DFT results

We ran rev-vdW-DF2 on ordered In<sub>0.75</sub>Ga<sub>0.25</sub>Se<sub>0.5</sub>S<sub>0.5</sub> (R3m) (+1.6% biaxial strain in the (0001) plane) and found that its cell volume per atom is 27.4 Å³ per atom. When ordered GaP<sub>0.5</sub>Sb<sub>0.5</sub> (P3m1) (at 3 GPa) is calculated with LDA, the lowest optical phonon frequency at Γ (imaginary shown as negative) is 42.25 cm-1.